First-principles data

* rhombohedral BaBiO3 [R-3], +1.6% uniaxial strain along [0001]: rMS-RPBEl electronic DOS in a window of about ±0.2 eV centered on the Fermi energy 0.089 states/eV per atom, E_strained − E_unstrained 1.429 meV atom⁻¹, axial stress under uniaxial loading (tensile positive) 1.830 GPa
* Fe2 Pd1 Pt1 [P4/mmm, no. 123], biaxially strained by +2.4% in the (001) plane: DFT (PBEsol) magnetization M 1.67 μB per atom
* La2Al2O2Se3S [Pmc21]: HISS transverse sound velocity vt of the polycrystalline aggregate 2.855 km s⁻¹, elastic-constant Debye temperature TD 352.2 K
* Cu1 Ni1 Sn4 [P4/mmm, no. 123]: AM05 lowest ω_opt(Γ) (< 0 if imaginary) 63.71 cm^-1
* Al6 Fe3 Mn1 [Amm2, no. 38]: DFT (PBEsol) magnetization M 0.20 μB per atom
* Zr2N [P-31m], on the lattice of Zr2O: r²SCAN+D3(BJ) electronic DOS in a window of about ±0.2 eV centered on the Fermi energy 0.796 states/eV per atom
* α-WC, applied [0001]–[11-20] shear of +2.25%: DFT-LDA electronic DOS in a window of about ±0.2 eV centered on the Fermi energy 0.154 states/eV per atom, mean carrier speed at the Fermi energy 5.333 10⁵ m/s
* FeB-type TiSi: DFT (r2SCAN) cell volume per atom 14.7 Å3/atom
* B3 BeSe, under biaxial strain of +3% in the (001) plane, other dimensions fixed: r²SCAN-L E_strained − E_unstrained 16.43 meV atom⁻¹, average in-plane stress (tensile positive) 4.853 GPa
* Cd1 Mg2 S3 Se1 Zn1 [Cm, no. 8]: DFT (PBEsol) heat of formation -1.02 eV atom⁻¹
* RuCo2Ni2 [C2/m]: DFT (PBEsol) cell volume per atom 11.2 Å3/atom
* S3 Y2 [R-3, no. 148]: hybrid DFT (HSE06) theoretical band gap Eg 3.29 eV; vs measured: S3 Y2 (monoclinic, P21/m): band gap 2.58 eV
* S3 Se1 Sr4 [Pm-3m, no. 221]: DFT (PBEsol) hole effective mass mh* harmonically averaged over directions 0.465 m_0, Hill-averaged shear modulus GH 33.12 GPa, Young's modulus E in the Hill approximation 81.69 GPa, single-crystal elastic constant C11 118.3 GPa, single-crystal elastic constant C12 17.44 GPa
* Au5 Ni1 [P4/mmm, no. 123]: EAM (force field) Hill-averaged shear modulus GH 31.44 GPa, Young's modulus E in the Hill approximation 88.54 GPa, single-crystal elastic constant C11 213.5 GPa, single-crystal elastic constant C12 124.2 GPa, single-crystal elastic constant C13 149.9 GPa, single-crystal elastic constant C33 171.6 GPa
* TlInSeI6 [I-4]: GW (G0W0 from HSE06) theoretical minimum direct band gap 2.393 eV
* Ag1 Ga1 Ge1 Se4 [I-4, no. 82], uniaxial strain ∥ [100]: +2.4%: DFT (PBEsol) (remark: doubtful) ε(0) 12.3
* Cs1 F6 Na1 Zr1 [P312, no. 149]: DFT (PBEsol) bulk modulus B0 19 GPa
* La3 Sb4 Sc4 Y1 [I4mm, no. 107]: DFT (r2SCAN) unit cell dimension a 6.311 Å, unit-cell parameter c 16.87 Å, theoretical density 5.795 g/cm3, average nearest-neighbour interatomic distance 3.128 Å, shortest Sc–neighbor distance in the first coordination shell 3.053 Å, distance from Sc to its farthest first-shell neighbor 3.158 Å
* Ir1 La2 [P-3m1, no. 164]: DFT (PBEsol) lowest ω_opt(Γ) (< 0 if imaginary) 81.92 cm^-1, e-ph resistivity at 300 K (I ∥ ab) 32.62 μΩ-cm, c-axis electron-phonon resistivity at 300 K 39.68 μΩ-cm, electron-phonon coupling constant λ 0.413, mean free path le of conduction electrons at 300 K 5.623 nm
* NaHgBiF6 [P3]: DFT (PBEsol) lowest ω_opt(Γ) (< 0 if imaginary) 59.22 cm^-1, direction-averaged optical dielectric constant 3.375, orientationally averaged refractive index in the long-wavelength limit 1.837, birefringence (ne − no) 0.053
* In3AlSbAs3 [Amm2]: optPBE-vdW cell volume per atom 30.0 Å3/atom
* Br3 I1 N1 V1 [P-1, no. 2]: DFT-LDA (remark: without LO-TO splitting) top zone-centre optical mode 1064 cm^-1
* Y2RuCo3 [R-3m], on the lattice of Sc2RuCo3: PBEsol+DMFT long-time d-shell moment in the paramagnet (maximum over sites) 0.334 Bohr magnetons, largest instantaneous d-electron local moment 1.492 Bohr magnetons, quasiparticle mass enhancement factor m*/mb 1.502
* SrCa2Ga [P4/mmm]: DFT (PBEsol) heat of formation -0.21 eV atom⁻¹